DFT results

Within SG4, Nb2WReS8 (No. 38) (remark: doubtful: it includes the strain energy of another functional's geometry) is found to have an E_rel (reference: Pmm2 ordering, 0% unlike pairs) of -66.08 meV per atom.

Within optPBE-vdW, TiNiPt2AlGa (No. 25) (Pmm2 configuration, 100% heteroatomic pairs) (remark: doubtful: it includes the strain energy of another functional's geometry) is found to have an E_rel (reference: Pmm2 ordering, 0% unlike pairs) of -4.322 meV per atom.